Relaxed structures from a DFT study of Ni on Si's site at the threading edge (a-type) dislocation in SiC (P63mc)

They can include metastable forms and reference structures, such as a clean host or a free molecule. Learned potentials proposed many of the starting structures, and made any amorphous part.

The defect in the perfect supercell (C240NiSi239, charge +1, net moment 1 μB), relaxed in r2SCAN:
480
Lattice="15.3883 -15.992 0 15.3883 15.992 0 0 0 10.0766" pbc="T T T"
Si 13.844 -13.323 0.002
Si 16.928 -13.313 0.001
Si 12.307 -10.659 0
Si 15.386 -10.655 0.001
Si 18.468 -10.655 0.001
Si 7.694 -7.996 -0.001
Si 10.771 -7.995 0
Si 13.849 -7.993 0
Si 16.927 -7.993 0
Si 20.006 -7.993 0
Si 6.157 -5.332 -0.001
Si 9.234 -5.331 0
Si 12.311 -5.33 0
Si 15.388 -5.329 0
Si 18.466 -5.329 0
Si 21.543 -5.33 0
Si 24.621 -5.331 -0.001
Si 4.621 -2.669 -0.001
Si 7.697 -2.666 0
Si 10.773 -2.666 0
Si 13.85 -2.665 0
Si 16.927 -2.665 0
Si 20.004 -2.665 -0.001
Si 23.081 -2.666 -0.001
Si 26.158 -2.666 -0.001
Si 6.162 -0.001 0
Si 9.236 -0.001 0
Si 12.312 0 -0.001
Si 15.389 0 -0.001
Si 18.466 0 -0.001
Si 21.542 0 -0.001
Si 4.623 2.669 0.003
Si 7.698 2.667 0
Si 10.774 2.665 -0.001
Si 13.85 2.665 -0.001
Si 16.927 2.665 -0.001
Si 20.004 2.665 -0.001
Si 23.08 2.665 -0.001
Si 26.156 2.667 -0.001
Si 6.159 5.333 0
Si 9.235 5.332 -0.001
Si 12.312 5.33 -0.001
Si 15.388 5.329 -0.001
Si 18.466 5.329 -0.001
Si 21.543 5.33 -0.001
Si 24.619 5.332 -0.001
Si 7.695 7.997 0
Si 10.772 7.996 -0.001
Si 13.849 7.994 -0.001
Si 20.005 7.994 -0.001
Si 18.466 10.658 -0.001
Si 16.927 13.32 0.001
C 13.846 -13.325 1.885
C 16.927 -13.322 1.888
C 12.309 -10.661 1.888
C 15.387 -10.66 1.888
C 18.467 -10.66 1.888
C 7.693 -7.995 1.888
C 10.771 -7.996 1.888
C 13.849 -7.996 1.888
C 16.927 -7.996 1.889
C 20.005 -7.996 1.889
C 6.155 -5.33 1.888
C 9.232 -5.33 1.888
C 12.31 -5.331 1.888
C 15.388 -5.331 1.889
C 18.466 -5.331 1.889
C 21.544 -5.331 1.888
C 24.622 -5.33 1.888
C 4.616 -2.666 1.887
C 7.694 -2.665 1.888
C 10.771 -2.665 1.888
C 13.849 -2.666 1.888
C 16.927 -2.666 1.888
C 20.005 -2.666 1.888
C 23.083 -2.665 1.888
C 26.161 -2.665 1.888
C -0.002 -0.001 1.884
C 3.081 -0.001 1.886
C 6.157 0.001 1.887
C 9.233 0 1.888
C 12.31 0 1.888
C 15.388 -0.001 1.888
C 18.466 -0.001 1.888
C 21.544 0 1.888
C 24.621 0 1.887
C 27.698 0.001 1.885
C 4.62 2.667 1.886
C 7.695 2.666 1.888
C 10.772 2.665 1.888
C 13.85 2.665 1.888
C 16.927 2.665 1.888
C 20.005 2.665 1.888
C 23.082 2.665 1.888
C 26.159 2.666 1.887
C 6.157 5.331 1.888
C 9.234 5.331 1.888
C 12.311 5.331 1.888
C 15.388 5.33 1.888
C 18.466 5.33 1.888
C 21.543 5.331 1.888
C 24.62 5.331 1.888
C 7.695 7.996 1.888
C 10.773 7.996 1.888
C 13.85 7.996 1.887
C 16.927 7.995 1.887
C 20.004 7.996 1.887
C 12.311 10.662 1.887
C 15.388 10.66 1.887
C 18.466 10.66 1.887
C 13.85 13.325 1.885
C 16.927 13.323 1.884
Si 15.383 -14.211 2.505
Si 13.846 -11.546 2.517
Si 16.927 -11.543 2.514
Si 9.232 -8.884 2.519
Si 12.309 -8.882 2.519
Si 15.387 -8.881 2.519
Si 18.467 -8.881 2.52
Si 21.545 -8.882 2.519
Si 7.694 -6.22 2.519
Si 10.771 -6.218 2.519
Si 13.849 -6.218 2.52
Si 16.927 -6.217 2.52
Si 20.005 -6.218 2.52
Si 23.083 -6.218 2.519
Si 6.157 -3.556 2.518
Si 9.234 -3.554 2.519
Si 12.311 -3.553 2.52
Si 15.388 -3.553 2.52
Si 18.466 -3.553 2.52
Si 21.543 -3.553 2.519
Si 24.62 -3.554 2.519
Si 1.539 -0.894 2.504
Si 4.622 -0.891 2.512
Si 7.697 -0.889 2.519
Si 10.773 -0.889 2.519
Si 13.85 -0.889 2.519
Si 16.927 -0.889 2.519
Si 20.004 -0.889 2.519
Si 23.081 -0.889 2.519
Si 26.157 -0.889 2.518
Si 29.232 -0.892 2.509
Si 3.083 1.78 2.506
Si 6.16 1.778 2.518
Si 9.236 1.777 2.519
Si 12.312 1.777 2.519
Si 15.389 1.776 2.519
Si 18.465 1.776 2.519
Si 21.542 1.777 2.519
Si 24.618 1.777 2.518
Si 27.694 1.778 2.517
Si 4.62 4.446 2.518
Si 7.697 4.444 2.519
Si 10.774 4.442 2.519
Si 13.85 4.441 2.519
Si 16.927 4.441 2.519
Si 20.004 4.441 2.519
Si 23.081 4.442 2.519
Si 26.157 4.444 2.518
Si 9.234 7.108 2.519
Si 12.311 7.107 2.519
Si 15.388 7.106 2.518
Si 18.466 7.106 2.519
Si 21.543 7.107 2.519
Si 10.772 9.772 2.518
Si 13.849 9.77 2.518
Si 16.927 9.77 2.518
Si 20.005 9.77 2.518
Si 12.309 12.436 2.517
Si 15.387 12.434 2.516
Si 18.467 12.434 2.516
C 15.384 -14.213 4.398
C 13.848 -11.55 4.413
C 16.927 -11.548 4.411
C 9.232 -8.884 4.414
C 12.31 -8.884 4.414
C 15.388 -8.887 4.415
C 18.466 -8.887 4.415
C 21.544 -8.884 4.414
C 7.693 -6.218 4.414
C 10.771 -6.218 4.414
C 13.849 -6.22 4.414
C 16.927 -6.221 4.415
C 20.005 -6.22 4.414
C 23.084 -6.219 4.414
C 6.153 -3.552 4.414
C 9.231 -3.553 4.414
C 12.31 -3.554 4.414
C 15.388 -3.555 4.414
C 18.466 -3.555 4.414
C 21.544 -3.554 4.414
C 24.623 -3.553 4.414
C 1.538 -0.893 4.396
C 4.618 -0.889 4.408
C 7.691 -0.887 4.414
C 10.77 -0.888 4.414
C 13.849 -0.889 4.414
C 16.927 -0.889 4.414
C 20.005 -0.889 4.414
C 23.084 -0.888 4.413
C 26.162 -0.887 4.413
C 29.235 -0.89 4.405
C 3.081 1.779 4.399
C 6.155 1.778 4.413
C 9.233 1.777 4.413
C 12.31 1.777 4.414
C 15.388 1.776 4.414
C 18.466 1.776 4.413
C 21.544 1.777 4.413
C 24.621 1.777 4.413
C 27.699 1.778 4.412
C 4.617 4.442 4.413
C 7.695 4.443 4.414
C 10.772 4.442 4.413
C 13.85 4.442 4.413
C 16.927 4.442 4.413
C 20.005 4.442 4.413
C 23.082 4.442 4.413
C 26.159 4.443 4.413
C 9.234 7.108 4.414
C 12.311 7.108 4.413
C 15.388 7.107 4.413
C 18.466 7.107 4.413
C 21.543 7.108 4.413
C 10.773 9.774 4.413
C 13.85 9.773 4.412
C 16.927 9.772 4.413
C 20.004 9.773 4.413
C 12.313 12.44 4.413
C 15.389 12.438 4.411
C 18.465 12.438 4.412
Si 13.845 -13.324 5.03
Si 16.926 -13.339 5.004
Si 12.306 -10.659 5.036
Si 15.386 -10.662 5.035
Si 18.468 -10.663 5.035
Si 7.692 -7.996 5.037
Si 10.769 -7.995 5.037
Si 13.848 -7.996 5.037
Si 16.927 -7.996 5.038
Si 20.006 -7.996 5.037
Si 6.154 -5.332 5.037
Si 9.232 -5.33 5.038
Si 12.31 -5.33 5.038
Si 15.388 -5.331 5.038
Si 18.466 -5.331 5.038
Si 21.544 -5.33 5.038
Si 24.622 -5.33 5.037
Si 4.614 -2.666 5.033
Si 7.694 -2.665 5.037
Si 10.772 -2.665 5.038
Si 13.849 -2.665 5.038
Si 16.927 -2.666 5.038
Si 20.005 -2.665 5.038
Si 23.082 -2.665 5.037
Si 26.161 -2.665 5.037
Si 0.008 0.004 4.999
Si 3.067 0.004 5.002
Si 6.155 0.003 5.034
Si 9.234 0.001 5.037
Si 12.311 0 5.037
Si 15.388 0 5.038
Si 18.466 0 5.038
Si 21.543 0 5.037
Si 24.62 0.001 5.036
Si 27.699 0.002 5.032
Si 4.62 2.668 5.031
Si 7.698 2.667 5.036
Si 10.774 2.666 5.037
Si 13.85 2.665 5.037
Si 16.927 2.664 5.037
Si 20.004 2.665 5.037
Si 23.08 2.666 5.037
Si 26.156 2.667 5.035
Si 6.159 5.333 5.037
Si 9.236 5.332 5.037
Si 12.312 5.33 5.037
Si 15.389 5.329 5.037
Si 18.465 5.329 5.037
Si 21.542 5.33 5.037
Si 24.618 5.332 5.037
Si 7.696 7.997 5.037
Si 10.773 7.996 5.037
Si 13.85 7.994 5.037
Si 16.927 7.993 5.037
Si 20.004 7.994 5.037
Si 12.312 10.66 5.036
Si 15.388 10.657 5.035
Si 18.466 10.657 5.035
Si 13.852 13.326 5.032
Si 16.927 13.321 5.029
C 13.843 -13.322 6.922
C 16.926 -13.305 6.889
C 12.309 -10.66 6.926
C 15.393 -10.668 6.924
C 18.46 -10.669 6.925
C 7.693 -7.994 6.926
C 10.771 -7.995 6.926
C 13.851 -8 6.926
C 16.927 -8 6.927
C 20.003 -8 6.926
C 6.153 -5.326 6.925
C 9.231 -5.329 6.926
C 12.311 -5.332 6.926
C 15.388 -5.333 6.927
C 18.466 -5.333 6.927
C 21.543 -5.332 6.926
C 24.623 -5.329 6.926
C 4.613 -2.657 6.923
C 7.691 -2.663 6.926
C 10.77 -2.665 6.926
C 13.849 -2.666 6.927
C 16.927 -2.667 6.927
C 20.005 -2.666 6.926
C 23.084 -2.665 6.926
C 26.164 -2.663 6.926
C 3.095 -0.012 6.885
C 6.146 -0.001 6.924
C 9.228 0 6.926
C 12.309 -0.001 6.926
C 15.388 -0.001 6.926
C 18.466 -0.001 6.926
C 21.546 -0.001 6.926
C 24.626 0 6.925
C 27.708 -0.001 6.922
C 30.758 -0.011 6.879
C 4.622 2.669 6.923
C 7.695 2.667 6.926
C 10.772 2.665 6.926
C 13.849 2.665 6.926
C 16.927 2.665 6.926
C 20.005 2.665 6.926
C 23.082 2.665 6.926
C 26.158 2.667 6.925
C 6.157 5.332 6.926
C 9.234 5.332 6.926
C 12.311 5.331 6.926
C 15.388 5.33 6.926
C 18.466 5.33 6.926
C 21.543 5.331 6.926
C 24.62 5.332 6.926
C 7.695 7.997 6.926
C 10.773 7.998 6.926
C 13.85 7.996 6.925
C 16.927 7.995 6.925
C 20.005 7.996 6.926
C 12.313 10.666 6.925
C 15.388 10.66 6.924
C 18.466 10.66 6.925
C 13.853 13.335 6.922
C 16.927 13.319 6.921
Si 12.299 -12.432 7.557
Si 15.367 -12.446 7.573
Si 18.486 -12.447 7.573
Si 10.767 -9.77 7.558
Si 13.843 -9.774 7.561
Si 16.927 -9.773 7.561
Si 20.011 -9.774 7.561
Si 9.231 -7.106 7.558
Si 12.309 -7.108 7.558
Si 15.388 -7.107 7.559
Si 18.466 -7.107 7.559
Si 21.545 -7.108 7.558
Si 4.612 -4.447 7.56
Si 7.694 -4.442 7.558
Si 10.771 -4.442 7.558
Si 13.849 -4.442 7.558
Si 16.927 -4.442 7.558
Si 20.005 -4.442 7.558
Si 23.083 -4.442 7.558
Si 26.161 -4.442 7.558
Si 3.06 -1.791 7.57
Si 6.154 -1.776 7.56
Si 9.233 -1.777 7.558
Si 12.311 -1.777 7.558
Si 15.388 -1.777 7.558
Si 18.466 -1.777 7.558
Si 21.544 -1.777 7.558
Si 24.621 -1.777 7.558
Si 27.7 -1.776 7.559
Ni 1.536 0.885 7.57
Si 4.619 0.91 7.571
Si 7.696 0.894 7.56
Si 10.772 0.889 7.558
Si 13.85 0.888 7.558
Si 16.927 0.888 7.558
Si 20.005 0.888 7.557
Si 23.082 0.889 7.558
Si 26.158 0.894 7.559
Si 29.236 0.91 7.569
Si 6.166 3.56 7.558
Si 9.238 3.556 7.558
Si 12.312 3.554 7.557
Si 15.389 3.553 7.557
Si 18.465 3.553 7.557
Si 21.542 3.554 7.557
Si 24.616 3.556 7.557
Si 7.698 6.222 7.558
Si 10.774 6.22 7.557
Si 13.85 6.218 7.557
Si 16.927 6.217 7.557
Si 20.004 6.218 7.557
Si 23.08 6.22 7.557
Si 9.235 8.886 7.558
Si 12.313 8.884 7.557
Si 15.388 8.88 7.557
Si 18.466 8.88 7.557
Si 21.542 8.884 7.558
Si 13.854 11.546 7.559
Si 16.927 11.537 7.556
Si 15.406 14.202 7.568
C 16.927 11.549 9.45
C 12.309 -12.437 9.45
C 15.386 -12.437 9.454
C 18.469 -12.436 9.455
C 10.771 -9.772 9.452
C 13.848 -9.773 9.452
C 16.927 -9.774 9.453
C 20.006 -9.773 9.453
C 9.232 -7.107 9.452
C 12.31 -7.108 9.452
C 15.388 -7.108 9.453
C 18.466 -7.108 9.453
C 21.544 -7.108 9.452
C 4.616 -4.442 9.451
C 7.693 -4.442 9.452
C 10.771 -4.442 9.452
C 13.849 -4.443 9.453
C 16.927 -4.443 9.453
C 20.005 -4.443 9.452
C 23.083 -4.442 9.452
C 26.161 -4.442 9.451
C 3.077 -1.779 9.453
C 6.154 -1.776 9.452
C 9.232 -1.777 9.452
C 12.31 -1.777 9.452
C 15.388 -1.777 9.452
C 18.466 -1.777 9.452
C 21.544 -1.777 9.452
C 24.622 -1.777 9.452
C 27.7 -1.776 9.451
C 1.543 0.894 9.507
C 4.619 0.891 9.454
C 7.695 0.89 9.452
C 10.772 0.889 9.452
C 13.849 0.888 9.452
C 16.927 0.888 9.452
C 20.005 0.888 9.452
C 23.083 0.889 9.451
C 26.16 0.89 9.451
C 29.236 0.891 9.451
C 6.157 3.555 9.451
C 9.234 3.554 9.452
C 12.311 3.554 9.452
C 15.388 3.553 9.452
C 18.466 3.553 9.452
C 21.543 3.554 9.452
C 24.621 3.554 9.451
C 7.695 6.22 9.452
C 10.773 6.22 9.452
C 13.85 6.219 9.451
C 16.927 6.219 9.451
C 20.004 6.219 9.451
C 23.082 6.22 9.452
C 9.234 8.885 9.452
C 12.311 8.885 9.451
C 15.389 8.884 9.451
C 18.466 8.884 9.451
C 21.543 8.885 9.451
C 13.851 11.55 9.45
C 15.39 14.214 9.451
Si 3.088 -0.004 10.075
Si 24.618 -0.001 10.075
Si 27.693 -0.001 10.075
Si 30.768 -0.004 10.072
Si 16.927 7.994 10.075
Si 12.309 10.66 10.075
Si 15.388 10.658 10.075
Si 13.846 13.323 10.074

The defect in the perfect supercell (C240NiSi239, charge +1, net moment 1 μB), relaxed in r2SCAN:
480
Lattice="15.3883 -15.992 0 15.3883 15.992 0 0 0 10.0766" pbc="T T T"
Ni 15.381 -15.987 0.05
Si 13.868 -13.314 0.007
Si 16.907 -13.31 0.013
Si 18.461 -10.657 0
Si 6.159 -5.334 0
Si 9.235 -5.332 -0.001
Si 4.627 -2.672 0.003
Si 7.699 -2.667 0
Si 10.773 -2.665 -0.001
Si 3.077 -0.023 0.018
Si 6.155 -0.006 0.003
Si 9.233 -0.001 0
Si 12.31 0 -0.001
Si 24.621 -0.006 -0.001
Si 27.699 -0.022 0.008
Si 4.615 2.665 0.002
Si 7.694 2.666 0
Si 10.772 2.666 -0.001
Si 13.849 2.665 -0.001
Si 6.154 5.33 -0.001
Si 9.233 5.331 -0.001
Si 12.311 5.331 -0.001
Si 15.388 5.33 -0.001
Si 18.466 5.331 -0.001
Si 10.77 7.996 -0.001
Si 13.849 7.996 0
Si 16.927 7.996 0
Si 20.006 7.996 0
Si 12.304 10.663 0.001
Si 15.388 10.662 0.003
Si 18.471 10.663 0.003
Si 13.825 13.334 0.016
Si 16.947 13.337 0.019
C 13.852 -13.328 1.886
C 16.928 -13.325 1.89
C 12.311 -10.662 1.885
C 15.389 -10.66 1.885
C 18.466 -10.661 1.886
C 7.694 -7.997 1.887
C 10.772 -7.997 1.886
C 13.849 -7.996 1.886
C 16.927 -7.995 1.887
C 20.004 -7.997 1.887
C 6.156 -5.332 1.889
C 9.233 -5.331 1.888
C 12.311 -5.331 1.887
C 15.388 -5.33 1.887
C 18.466 -5.33 1.887
C 21.543 -5.331 1.887
C 24.621 -5.332 1.887
C 4.618 -2.667 1.89
C 7.695 -2.666 1.889
C 10.772 -2.665 1.888
C 13.849 -2.665 1.887
C 16.927 -2.665 1.887
C 20.005 -2.665 1.887
C 23.082 -2.666 1.887
C 26.159 -2.667 1.886
C 3.08 -0.002 1.895
C 6.155 -0.001 1.889
C 9.232 0 1.888
C 12.31 0 1.888
C 15.388 0 1.887
C 18.466 0 1.887
C 21.544 0 1.886
C 24.622 -0.001 1.885
C 27.702 -0.003 1.887
C 4.615 2.665 1.888
C 7.693 2.665 1.888
C 10.771 2.666 1.888
C 13.849 2.666 1.888
C 16.927 2.666 1.887
C 20.005 2.666 1.887
C 23.084 2.665 1.886
C 26.162 2.664 1.885
C 6.155 5.33 1.887
C 9.233 5.331 1.887
C 12.31 5.331 1.888
C 15.388 5.331 1.888
C 18.466 5.331 1.887
C 21.544 5.33 1.887
C 24.622 5.329 1.886
C 7.694 7.995 1.887
C 10.772 7.996 1.887
C 13.849 7.996 1.888
C 16.927 7.996 1.888
C 20.005 7.996 1.888
C 12.31 10.661 1.887
C 15.388 10.661 1.889
C 18.466 10.661 1.889
C 13.848 13.323 1.892
C 16.93 13.324 1.896
C 0.012 -0.01 1.968
Si 15.391 -14.201 2.52
Si 13.849 -11.543 2.517
Si 16.929 -11.541 2.52
Si 9.233 -8.885 2.518
Si 12.311 -8.882 2.518
Si 15.388 -8.879 2.518
Si 18.466 -8.881 2.518
Si 21.543 -8.884 2.518
Si 7.696 -6.221 2.519
Si 10.773 -6.219 2.518
Si 13.849 -6.217 2.518
Si 16.927 -6.216 2.518
Si 20.004 -6.218 2.518
Si 23.08 -6.22 2.518
Si 6.16 -3.557 2.521
Si 9.235 -3.555 2.519
Si 12.311 -3.553 2.519
Si 15.388 -3.552 2.518
Si 18.465 -3.553 2.518
Si 21.541 -3.554 2.518
Si 24.617 -3.556 2.519
Si 1.557 -0.901 2.533
Si 4.625 -0.892 2.524
Si 7.698 -0.89 2.52
Si 10.773 -0.888 2.519
Si 13.85 -0.888 2.519
Si 16.927 -0.888 2.518
Si 20.004 -0.888 2.518
Si 23.08 -0.89 2.518
Si 26.154 -0.892 2.518
Si 29.226 -0.9 2.523
Si 3.082 1.778 2.52
Si 6.158 1.777 2.52
Si 9.234 1.777 2.519
Si 12.311 1.777 2.519
Si 15.388 1.777 2.519
Si 18.465 1.777 2.518
Si 21.543 1.777 2.518
Si 24.619 1.777 2.517
Si 27.697 1.778 2.515
Si 4.618 4.444 2.519
Si 7.695 4.443 2.519
Si 10.772 4.442 2.519
Si 13.85 4.441 2.519
Si 16.927 4.441 2.519
Si 20.004 4.442 2.518
Si 23.082 4.442 2.518
Si 26.159 4.443 2.517
Si 9.232 7.107 2.519
Si 12.31 7.106 2.519
Si 15.388 7.106 2.519
Si 18.466 7.106 2.519
Si 21.544 7.106 2.519
Si 10.769 9.77 2.519
Si 13.848 9.769 2.52
Si 16.928 9.769 2.52
Si 20.008 9.77 2.52
Si 12.304 12.432 2.522
Si 15.389 12.432 2.521
Si 18.473 12.431 2.525
C 15.389 -14.211 4.413
C 13.85 -11.547 4.409
C 16.927 -11.547 4.412
C 9.233 -8.885 4.412
C 12.311 -8.885 4.412
C 15.388 -8.883 4.412
C 18.466 -8.884 4.413
C 21.543 -8.885 4.413
C 7.694 -6.22 4.414
C 10.772 -6.22 4.413
C 13.849 -6.219 4.412
C 16.927 -6.219 4.412
C 20.004 -6.219 4.413
C 23.082 -6.22 4.413
C 6.156 -3.555 4.415
C 9.233 -3.554 4.414
C 12.31 -3.554 4.413
C 15.388 -3.553 4.413
C 18.466 -3.554 4.413
C 21.543 -3.554 4.412
C 24.62 -3.555 4.412
C 1.548 -0.894 4.423
C 4.619 -0.89 4.416
C 7.694 -0.889 4.415
C 10.771 -0.888 4.414
C 13.849 -0.888 4.413
C 16.927 -0.888 4.413
C 20.005 -0.888 4.412
C 23.082 -0.889 4.412
C 26.158 -0.89 4.41
C 29.233 -0.892 4.415
C 3.077 1.776 4.413
C 6.155 1.776 4.414
C 9.233 1.777 4.414
C 12.31 1.777 4.413
C 15.388 1.777 4.413
C 18.466 1.777 4.413
C 21.544 1.777 4.412
C 24.622 1.776 4.411
C 27.7 1.776 4.408
C 4.616 4.442 4.413
C 7.694 4.442 4.413
C 10.772 4.442 4.413
C 13.849 4.442 4.413
C 16.927 4.442 4.413
C 20.005 4.442 4.413
C 23.082 4.442 4.412
C 26.161 4.442 4.411
C 9.233 7.107 4.413
C 12.311 7.108 4.413
C 15.388 7.108 4.413
C 18.466 7.108 4.413
C 21.544 7.107 4.413
C 10.771 9.773 4.413
C 13.849 9.773 4.414
C 16.927 9.773 4.414
C 20.005 9.772 4.415
C 12.308 12.436 4.413
C 15.389 12.438 4.414
C 18.468 12.436 4.417
Si 13.847 -13.321 5.027
Si 16.93 -13.322 5.03
Si 12.309 -10.659 5.034
Si 15.388 -10.657 5.035
Si 18.468 -10.659 5.036
Si 7.694 -7.997 5.037
Si 10.771 -7.995 5.036
Si 13.849 -7.993 5.036
Si 16.927 -7.993 5.036
Si 20.005 -7.995 5.037
Si 6.157 -5.333 5.038
Si 9.234 -5.331 5.037
Si 12.31 -5.33 5.037
Si 15.388 -5.329 5.037
Si 18.466 -5.329 5.037
Si 21.543 -5.331 5.037
Si 24.619 -5.332 5.037
Si 4.62 -2.668 5.039
Si 7.696 -2.666 5.038
Si 10.773 -2.665 5.037
Si 13.85 -2.664 5.037
Si 16.927 -2.664 5.037
Si 20.004 -2.665 5.036
Si 23.08 -2.666 5.036
Si 26.156 -2.668 5.035
Si 0.001 -0.002 5.013
Si 3.084 -0.001 5.036
Si 6.159 0 5.039
Si 9.235 0 5.038
Si 12.311 0 5.037
Si 15.388 0 5.037
Si 18.465 0 5.037
Si 21.542 0 5.036
Si 24.618 0 5.035
Si 27.692 -0.001 5.029
Si 4.62 2.667 5.036
Si 7.696 2.666 5.037
Si 10.773 2.665 5.037
Si 13.85 2.665 5.037
Si 16.927 2.665 5.037
Si 20.004 2.665 5.036
Si 23.08 2.666 5.035
Si 26.157 2.667 5.032
Si 6.157 5.331 5.037
Si 9.234 5.33 5.037
Si 12.311 5.33 5.037
Si 15.388 5.329 5.037
Si 18.465 5.33 5.037
Si 21.543 5.33 5.037
Si 24.62 5.331 5.035
Si 7.694 7.996 5.037
Si 10.772 7.994 5.037
Si 13.849 7.993 5.037
Si 16.927 7.993 5.037
Si 20.005 7.994 5.038
Si 12.309 10.658 5.037
Si 15.388 10.657 5.037
Si 18.467 10.657 5.039
Si 13.846 13.321 5.032
Si 16.931 13.321 5.037
C 15.386 -15.991 6.904
C 13.851 -13.322 6.915
C 16.924 -13.324 6.92
C 12.311 -10.662 6.924
C 15.388 -10.66 6.923
C 18.465 -10.663 6.926
C 7.694 -7.996 6.926
C 10.772 -7.997 6.925
C 13.849 -7.995 6.924
C 16.927 -7.995 6.925
C 20.004 -7.997 6.925
C 6.155 -5.331 6.927
C 9.233 -5.331 6.926
C 12.31 -5.33 6.925
C 15.388 -5.33 6.925
C 18.466 -5.331 6.925
C 21.543 -5.331 6.925
C 24.621 -5.331 6.925
C 4.616 -2.666 6.928
C 7.694 -2.666 6.927
C 10.771 -2.665 6.926
C 13.849 -2.665 6.926
C 16.927 -2.665 6.925
C 20.005 -2.665 6.925
C 23.082 -2.666 6.925
C 26.159 -2.666 6.924
C 3.078 -0.002 6.926
C 6.153 0 6.928
C 9.232 0 6.927
C 12.31 0 6.926
C 15.388 0 6.926
C 18.466 0 6.925
C 21.544 0 6.925
C 24.622 0 6.924
C 27.696 -0.003 6.917
C 4.615 2.664 6.925
C 7.693 2.665 6.926
C 10.771 2.666 6.926
C 13.849 2.666 6.926
C 16.927 2.666 6.926
C 20.005 2.666 6.925
C 23.083 2.665 6.924
C 26.161 2.665 6.922
C 6.154 5.33 6.926
C 9.233 5.331 6.926
C 12.31 5.331 6.926
C 15.388 5.331 6.926
C 18.466 5.331 6.926
C 21.544 5.331 6.925
C 24.622 5.33 6.924
C 7.694 7.995 6.925
C 10.772 7.997 6.926
C 13.85 7.997 6.926
C 16.927 7.997 6.926
C 20.004 7.997 6.926
C 12.311 10.662 6.926
C 15.388 10.663 6.926
C 18.465 10.663 6.928
C 13.846 13.327 6.922
C 16.928 13.327 6.927
Si 12.309 -12.438 7.549
Si 15.387 -12.432 7.548
Si 27.693 -1.779 7.55
Si 1.533 0.889 7.529
Si 26.159 0.89 7.55
Si 29.236 0.891 7.522
Si 15.386 14.221 7.531
Si 18.467 -12.438 7.551
Si 10.771 -9.773 7.554
Si 13.848 -9.769 7.554
Si 16.928 -9.769 7.554
Si 20.006 -9.773 7.556
Si 9.233 -7.108 7.556
Si 12.31 -7.106 7.556
Si 15.388 -7.105 7.556
Si 18.466 -7.106 7.556
Si 21.543 -7.108 7.556
Si 4.618 -4.445 7.558
Si 7.695 -4.443 7.557
Si 10.772 -4.442 7.557
Si 13.849 -4.441 7.556
Si 16.927 -4.441 7.556
Si 20.004 -4.442 7.556
Si 23.081 -4.443 7.556
Si 26.157 -4.445 7.555
Si 3.081 -1.779 7.556
Si 6.158 -1.778 7.558
Si 9.234 -1.777 7.557
Si 12.311 -1.776 7.557
Si 15.388 -1.776 7.557
Si 18.465 -1.776 7.556
Si 21.542 -1.777 7.556
Si 24.618 -1.778 7.555
Si 4.616 0.89 7.555
Si 7.695 0.889 7.557
Si 10.772 0.889 7.557
Si 13.849 0.889 7.557
Si 16.927 0.889 7.557
Si 20.004 0.889 7.556
Si 23.081 0.889 7.554
Si 6.156 3.554 7.556
Si 9.234 3.554 7.557
Si 12.311 3.554 7.557
Si 15.388 3.553 7.557
Si 18.465 3.553 7.557
Si 21.543 3.554 7.556
Si 24.62 3.554 7.554
Si 7.695 6.219 7.556
Si 10.772 6.219 7.557
Si 13.85 6.218 7.557
Si 16.927 6.218 7.557
Si 20.004 6.218 7.557
Si 23.082 6.219 7.556
Si 9.232 8.883 7.556
Si 12.311 8.883 7.556
Si 15.388 8.882 7.556
Si 18.465 8.883 7.557
Si 21.544 8.883 7.557
Si 13.85 11.549 7.553
Si 16.925 11.549 7.555
C 12.317 -12.448 9.446
C 15.388 -12.428 9.445
C 18.46 -12.448 9.448
C 10.775 -9.778 9.449
C 13.849 -9.77 9.449
C 16.927 -9.771 9.45
C 24.619 -1.778 9.45
C 27.691 -1.782 9.447
C 1.545 0.896 9.423
C 23.088 0.888 9.45
C 26.172 0.888 9.446
C 29.229 0.895 9.405
C 24.626 3.551 9.449
C 13.855 11.559 9.45
C 15.386 14.205 9.427
C 20.002 -9.778 9.45
C 9.234 -7.11 9.451
C 12.31 -7.107 9.45
C 15.388 -7.107 9.45
C 18.466 -7.107 9.451
C 21.542 -7.11 9.451
C 4.618 -4.443 9.453
C 7.695 -4.443 9.452
C 10.772 -4.442 9.451
C 13.849 -4.442 9.451
C 16.927 -4.442 9.451
C 20.005 -4.442 9.451
C 23.081 -4.443 9.451
C 26.158 -4.444 9.45
C 3.084 -1.781 9.452
C 6.156 -1.778 9.453
C 9.233 -1.777 9.452
C 12.31 -1.776 9.451
C 15.388 -1.776 9.451
C 18.466 -1.776 9.451
C 21.543 -1.777 9.45
C 4.603 0.888 9.451
C 7.688 0.889 9.452
C 10.769 0.889 9.452
C 13.849 0.889 9.451
C 16.928 0.889 9.451
C 20.007 0.889 9.451
C 6.151 3.551 9.451
C 9.231 3.554 9.452
C 12.31 3.555 9.452
C 15.388 3.555 9.451
C 18.466 3.554 9.451
C 21.545 3.554 9.45
C 7.692 6.218 9.451
C 10.772 6.221 9.451
C 13.849 6.221 9.452
C 16.927 6.221 9.452
C 20.004 6.221 9.451
C 23.084 6.218 9.451
C 9.232 8.883 9.451
C 12.313 8.889 9.451
C 15.388 8.889 9.452
C 18.463 8.889 9.452
C 21.544 8.884 9.452
C 16.921 11.56 9.452
Si 12.315 -10.658 10.075
Si 15.388 -10.647 10.074
Si 7.696 -7.997 10.075
Si 10.774 -7.996 10.075
Si 13.849 -7.991 10.074
Si 16.927 -7.991 10.075
Si 20.003 -7.996 10.075
Si 12.311 -5.329 10.075
Si 15.388 -5.328 10.075
Si 18.465 -5.329 10.075
Si 21.541 -5.332 10.075
Si 24.617 -5.334 10.075
Si 13.85 -2.664 10.075
Si 16.927 -2.664 10.075
Si 20.003 -2.665 10.075
Si 23.077 -2.667 10.075
Si 26.148 -2.672 10.075
Si 15.388 0.001 10.075
Si 18.466 0 10.075
Si 21.544 -0.001 10.075
Si 16.927 2.665 10.075
Si 20.005 2.665 10.075
Si 23.083 2.665 10.074
Si 26.162 2.664 10.075
Si 21.544 5.331 10.075
Si 24.622 5.33 10.074
Si 7.692 7.995 10.075
